Computed values

Crystal  System  Functional  Remark  Infrared intensity (per cell, field normal to the surface) [km/mol]
α-cristobalite SiO2(101) with 4.9 NH2 per nm²  band of the Si-N stretch of NH2 bonded to Hf and Si (mixed with the motion of the slab's own bonds; 2 modes per cell) at the reacting site after the step N-H* + HfCl4 → N-HfCl3* + HCl, 1.6 nm² cell  DFT-PBEsol  not checked against measurements; one of several forms of this termination; the product may have lower forms  66
Si(001)-(2×1):H surface (termination intact outside the sites involved)  band of the antisymmetric Ge-H stretch of GeH3 bonded to Ge (4 modes per cell) at the reacting site after the step Ge2H6(g) → GeH3* + GeH3* (at neighbouring atoms of two dimers in one row (bare Ge and bare Ge)), supercell cross-section 2.4 nm²  DFT-PBEsol  not checked against measurements; the product may have lower forms  18